Calculated properties

Formula  Theory  Remark  Result
R-3c AlF3(0001) on Fdd2 PtF4(100)  r2SCAN+rVV10  -  work of separation 1.71 J m-2; shortest distance across the interface 1.92 Å; interfacial dipole energy 0.423 eV
film of AlB2-type YSi2 (10-10) on La2SiO5 (010), fit 2  r2SCAN+rVV10  this method failed a lab check: work of separation  work of separation 0.707 J m-2
film of Cu (110) on Bi2Se3O10 (100)  r2SCAN+rVV10  this method failed a lab check: work of separation  work of separation 0.987 J m-2
film of Sn (110) on HfSe3 (001)  r2SCAN+rVV10  this method failed a lab check: work of separation  work of separation 0.510 J m-2
film of Pd (111) on CuSbS2 (001)  r2SCAN+rVV10  this method failed a lab check: work of separation  work of separation 2.02 J m-2
film of Tc (0001) on trigonal Si3N4 (10-10)  r2SCAN+rVV10  this method failed a lab check: work of separation  work of separation 3.16 J m-2
R-3m CuGaO2(01-12) on C2/c Ba2ZnO3(001)  r2SCAN+rVV10  -  work of separation 1.10 J m-2; shortest distance across the interface 1.84 Å; interfacial dipole energy 1.75 eV
film of Pd (100) on TaN (10-10) (P-6m2)  r2SCAN+rVV10  -  work of separation 2.61 J m-2; shortest distance across the interface 2.04 Å; interfacial contact potential -0.249 eV
Cu (001)/rutile-type TiO2 (100) stack  r2SCAN+rVV10  this method failed a lab check: a work of adhesion's change between two substrates  work of separation 0.920 J m-2; work of adhesion (capped at twice the metal surface energy) 0.918 J m-2; wetting angle 123 degrees
film of AgCoO2 (10-14) on FeAs2 (010)  r2SCAN+rVV10  -  work of separation 2.04 J m-2; shortest distance across the interface 1.92 Å; interfacial dipole energy 0.561 eV
Fm-3m Au(111) on Pnma MgB4(100)  r2SCAN+rVV10  this method failed a lab check: work of separation  work of separation 1.63 J m-2
Cmc21 WP2(111) on P63/mmc Co(10-11)  r2SCAN+rVV10  -  work of separation 3.61 J m-2; shortest distance across the interface 2.13 Å; interfacial contact potential -0.188 eV
film of Ag (100) on PrHg (100)  r2SCAN+rVV10  -  work of separation 2.07 J m-2; shortest distance across the interface 2.86 Å; interfacial contact potential 1.16 eV
P6/mmm HfB2(10-11) on Fm-3m MgO(100)  r2SCAN+rVV10  this method failed a lab check: work of separation  work of separation 1.23 J m-2
film of YB2 (10-11) on Ru (10-11), fit 3  r2SCAN+rVV10  -  work of separation 4.06 J m-2; shortest distance across the interface 2.09 Å; interfacial contact potential -1.68 eV
film of CuGaS2 (110) on ZnTe (110)  r2SCAN+rVV10  -  work of separation 0.325 J m-2; shortest distance across the interface 2.39 Å; interfacial dipole energy 0.503 eV
film of Sn (110) on WSi2 (101), fit 2  r2SCAN+rVV10  -  work of separation 1.85 J m-2; shortest distance across the interface 2.66 Å; interfacial contact potential -0.613 eV
film of Mg (10-10) on Ni2In3 (10-10), fit 3  r2SCAN+rVV10  -  work of separation 2.08 J m-2; shortest distance across the interface 2.54 Å; interfacial contact potential -0.689 eV
film of WN (10-10) on ZnF2 (110)  r2SCAN+rVV10  this method failed a lab check: work of separation  work of separation 0.828 J m-2
film of Cu (111) on NiSi (011)  r2SCAN+rVV10  -  work of separation 3.02 J m-2; shortest distance across the interface 2.20 Å; interfacial contact potential 0.174 eV
film of PdF4 (100) on MgAl2O4 (111)  r2SCAN+rVV10  -  work of separation 2.99 J m-2; shortest distance across the interface 1.81 Å; interfacial dipole energy 5.99 eV
P-421c Pd4S(100) on Fm-3m CoSi2(110)  r2SCAN+rVV10  -  work of separation 3.93 J m-2; shortest distance across the interface 2.30 Å; interfacial contact potential 0.00167 eV
R3m GeTe(11-20) on I-42d ZnGeP2(110)  r2SCAN+rVV10  -  work of separation 0.694 J m-2; shortest distance across the interface 2.41 Å; interfacial dipole energy -0.253 eV
film of In (101) on Ag3Sn (100)  r2SCAN+rVV10  -  work of separation 1.33 J m-2; shortest distance across the interface 2.90 Å; interfacial contact potential -0.575 eV
P42/nmc Zn3P2(001) on Fd-3m Si(100)  r2SCAN+rVV10  -  work of separation 1.83 J m-2; shortest distance across the interface 2.27 Å; interfacial dipole energy -0.438 eV
film of Cu2ZnSiS4 (110) on CdZnTe2 (001) [zincblende (100)]  r2SCAN+rVV10  -  work of separation 0.336 J m-2; shortest distance across the interface 2.39 Å; interfacial dipole energy 0.0250 eV
film of PbTe (100) on NaF (100), fit 2  r2SCAN+rVV10  -  work of separation 0.259 J m-2; shortest distance across the interface 2.96 Å; interfacial dipole energy 0.578 eV
In (101)/baddeleyite-type ZrO2 (111) stack  r2SCAN+rVV10  this method failed a lab check: a work of adhesion's change between two substrates  work of separation 0.550 J m-2; work of adhesion (capped at twice the metal surface energy) 0.550 J m-2; wetting angle 86.4 degrees
R-3m Ca2AsI(10-14) on Fd-3m Ge(100)  r2SCAN+rVV10  -  work of separation 0.962 J m-2; shortest distance across the interface 2.56 Å; interfacial dipole energy -1.22 eV
film of Li (110) on NiSi (001)  r2SCAN+rVV10  -  work of separation 2.53 J m-2; shortest distance across the interface 2.47 Å; interfacial contact potential -1.36 eV
Ia-3 Gd2O3(110) on Fm-3m Cs2SnCl6(110)  r2SCAN+rVV10  -  work of separation 0.307 J m-2; shortest distance across the interface 2.81 Å; interfacial dipole energy -0.578 eV
film of GaF3 (10-14) on Xe (110)  r2SCAN+rVV10  -  work of separation 0.0947 J m-2; shortest distance across the interface 3.31 Å; interfacial dipole energy 0.353 eV